When Ba2PdAl3 (P63/mmc) is calculated with r2SCAN, the bulk modulus is 39 GPa. We ran r2SCAN on GeIrTe (P21/c) and found that its bulk modulus is 134 GPa. We ran r²SCAN+rVV10 on Nb2TeSe3 (P3m1) and found that its bulk modulus is 42 GPa. When TiCo4Zn3 (I4/mmm) is calculated with r2SCAN, the bulk modulus is 140 GPa. We ran r²SCAN+U on Zn2Fe3RhO8 (R-3m) and found that its bulk modulus is 189 GPa. We ran r2SCAN on Sc2Pd2Ge (C2/c) and found that its bulk modulus is 122 GPa. We ran r²SCAN+rVV10 on Rb2Se3 (Cmc21) and found that its bulk modulus is 18 GPa. When Nb4MoMn (P4/mmm) is calculated with r2SCAN, the bulk modulus is 205 GPa. We ran r²SCAN+U on Mn3O2(BO3) (P2/m) and found that its bulk modulus is 164 GPa. When C7H4O2SZn (C2/c) is calculated with r²SCAN+rVV10, the bulk modulus is 11 GPa. We ran r2SCAN on Ba5Ga5Ge (P-6m2) and found that its bulk modulus is 33 GPa. We ran r2SCAN on YRuZn (Imma) and found that its bulk modulus is 119 GPa. We ran r²SCAN+rVV10 on ZnTe (P6422) and found that its bulk modulus is 57 GPa. Experiment gives ZnTe (zincblende, F-43m) a bulk modulus of 52.8 GPa (low-temperature limit). We ran r2SCAN on La6Mg5In (Cmmm) and found that its bulk modulus is 36 GPa. When Sr2Pd3ZnGa4 (P-4m2) is calculated with r2SCAN, the bulk modulus is 80 GPa. We ran r²SCAN+rVV10 on hexagonal ZnIn2S4 (P-3m1) and found that its bulk modulus is 39 GPa. When Zr6Ga2C (P21/c) is calculated with r2SCAN, the bulk modulus is 107 GPa. When La2Pt3CuSi4 (P-4m2) is calculated with r2SCAN, the bulk modulus is 144 GPa. We ran r2SCAN on Sr4Nb3O10 (I4/mmm) and found that its bulk modulus is 164 GPa. We ran r2SCAN on manganese hexacyanoosmate(II) (Mn2Os(CN)6) (P-31m) and found that its bulk modulus is 70 GPa. We ran r2SCAN on TiPt2Zn3 (C2/m) and found that its bulk modulus is 166 GPa. When Sc6GeAs2S3 (C2/m) is calculated with r2SCAN, the bulk modulus is 93 GPa. We ran r2SCAN on Mg2ZnIn3 (Cm) and found that its bulk modulus is 45 GPa. We ran r2SCAN on MgRuTeO6 (P42nm) and found that its bulk modulus is 197 GPa. We ran r2SCAN on Na2WO2F4 (Pbcn) and found that its bulk modulus is 41 GPa. When FeScIrO6 (P-31c) is calculated with r²SCAN+U, the bulk modulus is 179 GPa. When Ni9AlGe2 (P4/mmm) is calculated with r2SCAN, the bulk modulus is 210 GPa. We ran r2SCAN on Sc5HfN5 (C2/m) and found that its bulk modulus is 193 GPa. We ran r²SCAN+rVV10 on C18H26N4O12Zn (P-1) and found that its bulk modulus is 25 GPa. When BaPdPtGa2 (P4/nmm) is calculated with r2SCAN, the bulk modulus is 86 GPa. We ran r2SCAN on Y2Mn3RuSi4 (P-4m2) and found that its bulk modulus is 116 GPa. We ran r2SCAN on LaRu2As2 (I4/mmm) and found that its bulk modulus is 110 GPa.